r2SCAN meta-GGA gives manganese incorporated on the titanium sublattice (MnTi) in hexagonal Ti2Si3 in P6_3/mmc, #194 (substitution level 1/16) a density of states N(E) averaged over approximately EF ± 0.4 eV of 0.492 states/eV per atom, a DOS spin polarization near EF of 2.03 %, a net μ_spin per cell of 3.138 μB and a highest spin magnetic moment among all atomic sites of 3.209 μB. HSE06 hybrid DFT gives the (010) orthorhombic Mg4La2PtAg surface in Amm2, #38 (t_film = 11.0 Å) a density of states N(E) averaged over approximately EF ± 0.2 eV of 0.565 states/eV per atom. r²SCAN0 predicts that a neutral Ca interstitial in CaSnBr4 in C2/m (36-atom cell) has a calculated highest occupied to lowest unoccupied eigenvalue gap of 2.556 eV. HSE06 hybrid DFT predicts that monoclinic VO2 in C2/m, #12 has a net magnetization of 0.33 μB/atom.